Computed values

We ran r2SCAN meta-GGA on EuO6SrTiZr (F-43m) and found that its O NQCC (absolute value) is 0.495 MHz and its max. NQR freq. (O) is 0.135 MHz.

We ran r2SCAN meta-GGA on PdRuSn2Sr (P4/nmm) and found that its Ru NQCC (absolute value) is 60.9 MHz, its max. NQR freq. (Ru) is 18.3 MHz, its principal EFG component V_zz at the Pd site is -1.65 ×10²¹ V/m², its EFG asymmetry (Pd) is 0.00, its Pd NQCC (absolute value) is 26.4 MHz and its max. NQR freq. (Pd) is 7.91 MHz.

We ran r2SCAN meta-GGA on BaCrPdAs2 (I-4m2) and found that its Cr NQCC (absolute value) is 2.93 MHz, its max. NQR freq. (Cr) is 1.46 MHz, its principal EFG component V_zz at the As site is -6.44 ×10²¹ V/m², its EFG asymmetry (As) is 0.68, its As NQCC (absolute value) is 48.4 MHz and its max. NQR freq. (As) is 26.0 MHz.

We ran r2SCAN meta-GGA on CoGa3Mg (Pnma) and found that its Co NQCC (absolute value) is 15.2 MHz and its max. NQR freq. (Co) is 3.04 MHz.

When CrO6TeZn (P-31c) is calculated with r2SCAN meta-GGA, the O NQCC (absolute value) is 6.92 MHz and the max. NQR freq. (O) is 1.90 MHz.

We ran r2SCAN+U on CaCoO6Si2 (C2/c) and found that its Co NQCC (absolute value) is 104 MHz, its max. NQR freq. (Co) is 22.0 MHz, its principal EFG component V_zz at the Si site is -4.52 ×10²¹ V/m² and its EFG asymmetry (Si) is 0.49.

When HfNaO5P (C2/c) is calculated with r2SCAN meta-GGA, the Hf NQCC (absolute value) is 4276 MHz, the max. NQR freq. (Hf) is 909 MHz, the principal EFG component V_zz at the P site is -0.60 ×10²¹ V/m² and the EFG asymmetry (P) is 0.37.

When Sr2BiPoO6 (P21/c) is calculated with r2SCAN meta-GGA, the Bi NQCC (absolute value) is 42.4 MHz, the max. NQR freq. (Bi) is 6.66 MHz, the principal EFG component V_zz at the Po site is -2.62 ×10²¹ V/m² and the EFG asymmetry (Po) is 1.